First-principles data

According to HSE12, a (100) slab of Al2Fe3B2 (space group Cmmm, no. 65) (slab thickness = 5.8 Å) has a net magnetic moment μ of 0.94 μB per atom.

At the DFT-PBEsol level, Na2NiCrF7 (space group Imma) shows a net magnetic moment μ of 0.45 μB per atom.

According to GAM, a (10-10) film of Sc2Co3Al (about 9 Å thick (on the ordered crystal's own axes), with Ir for the outermost Co) has a net magnetic moment μ of 0.36 μB per atom.

According to r²SCAN+D3(BJ)-ATM, Ga2TiHf2 (space group P4/mbm, no. 127) has a net magnetic moment μ of 0.42 μB per atom.

According to DFT-PBEsol, a (10-11) film of Zr3O2 (about 12 Å thick, with Ti for the outermost Zr) has a net magnetic moment μ of 0.06 μB per atom.

According to DFT-PBEsol, Mn2LaSiN (space group Cmcm, no. 63) (remark: not the ground state) has a net magnetic moment μ of 0.48 μB per atom.

At the DFT-PBEsol level, a (110) slab of AlMn (space group Pm-3m, no. 221) (slab thickness = 10.3 Å) shows a net magnetic moment μ of 1.15 μB per atom.

According to DFT-HSE06, MnAl2Ge (space group Cmcm) has a net magnetic moment μ of 0.35 μB per atom.

According to DFT-PBEsol, Fe3Nb (space group Pm-3m, no. 221) has a net magnetic moment μ of 0.69 μB per atom.

At the DFT (LDA) level, γ-MnO2 (space group C2/m, no. 12) (remark: not the ground state) shows a net magnetic moment μ of 1.00 μB per atom.

At the DFT-PBEsol level, a (100) slab of Au2Ho (space group I4/mmm, no. 139) (slab thickness = 3.7 Å) shows a net magnetic moment μ of 1.18 μB per atom.

At the DFT-PBEsol level, a (10-10) film of TaCrAlC (about 8 Å thick (on the ordered crystal's own axes), with Si for the outermost Al) (remark: doubtful) shows a net magnetic moment μ of 0.09 μB per atom.

At the HSE03 level, a (100) slab of IrCs2FCl5 (space group I4mm, no. 107) (slab thickness = 3.6 Å) shows a net magnetic moment μ of 0.11 μB per atom.

According to HISS, a (101) slab of NiTi4Ge3 (space group I4/mcm, no. 140) (slab thickness = 11.0 Å) has a net magnetic moment μ of 0.55 μB per atom.

At the DFT (LDA) level, CuRhIrBa (space group R3m, no. 160) shows a net magnetic moment μ of 0.00 μB per atom.

According to DFT-PBEsol, Co2MnTa (space group Fm-3m, no. 225) has a net magnetic moment μ of 1.44 μB per atom.

At the DFT-PBEsol level, a (110)-oriented slab of Al2Ni2PtRu (~8 Å thick, outermost Al replaced by Cu) shows a net magnetic moment μ of 0.04 μB per atom.

According to DFT-HSE06, a (001)-oriented slab of NiWSi (approximately 10 Å thick, indexed in the ordered unit cell, with Co on the outermost W sites) has a net magnetic moment μ of 0.28 μB per atom.

At the HISS level, Mn2NiAl3 (space group P4/mmm) shows a net magnetic moment μ of 1.14 μB per atom.

According to LDA+U, a (110) slab of wolframite WNiO4 (slab thickness = 7.1 Å) (remark: not the ground state) has a net magnetic moment μ of 0.33 μB per atom.

According to DFT-HSE06, Fe7GaAl4 (space group P-3m1) has a net magnetic moment μ of 1.50 μB per atom.

At the DFT-r2SCAN level, a (100) slab of AlNiNO (space group P4/nmm, no. 129) (slab thickness = 5.3 Å) shows a net magnetic moment μ of 0.17 μB per atom.

According to N12, Co3NiCu3 (space group Fmm2) has a net magnetic moment μ of 0.69 μB per atom.

According to DFT-r2SCAN, a (110)-oriented slab of AgRhTi4 (~8 Å thick, outermost Rh replaced by Ir) has a net magnetic moment μ of 0.33 μB per atom.

At the DFT-HSE06 level, a (001) slab of MoCuO4-III (slab thickness = 5.8 Å) (remark: not the ground state; doubtful: two programs disagree under PBEsol) shows a net magnetic moment μ of 0.17 μB per atom.

At the DFT-r2SCAN level, a (100) slab of Mn2BaC2 (space group I4/mmm, no. 139) (slab thickness = 8.9 Å) shows a net magnetic moment μ of 0.69 μB per atom.

According to DFT-HSE06, Y2MnSeS3 (space group R-3m) has a net magnetic moment μ of 0.71 μB per atom.

According to DFT-PBEsol, a (010) slab of VNb2Se4 (space group C2/m, no. 12) (slab thickness = 3.4 Å) (remark: not the ground state) has a net magnetic moment μ of 0.40 μB per atom.

At the WC level, WCo4Al (space group P-3m1) shows a net magnetic moment μ of 0.71 μB per atom.

At the DFT-HSE06 level, CrRbCl3 (space group C2/c, no. 15) (remark: not the ground state) shows a net magnetic moment μ of 0.80 μB per atom.

At the DFT-PBEsol level, the (010) surface of NiV2O6 (space group Amm2) (8.0 Å film) shows a net magnetic moment μ of 0.15 μB per atom.

According to DFT-r2SCAN, a (100) slab of D022 Pt3V (space group I4/mmm, no. 139) (slab thickness = 7.7 Å) has a net magnetic moment μ of 0.29 μB per atom.